Computed values

Compound; System; Method; Remark; Transition level above valence band of 4H-SiC (+1/0) [eV]; Transition level below conduction band of 4H-SiC (+1/0) [eV]; Transition level above valence band of amorphous SiO2 (+1/0) [eV]; Transition level below conduction band of amorphous SiO2 (+1/0) [eV]; Transition level above valence band of 4H-SiC (0/-1) [eV]; Transition level below conduction band of 4H-SiC (0/-1) [eV]
C dangling bond (backed by three Si, a C adatom on the hollow site) near the interface of SiO2 on the polar faces of 4H-SiC (model 4); 0.4 Å into the amorphous SiO2 from interface 1, the Si face (0001) of 4H-SiC against SiO2; DFT-HSE06; "one site in one model; this method missed its lab check"; 0.17; 2.97; 2.69; 4.78; 2.10; 1.04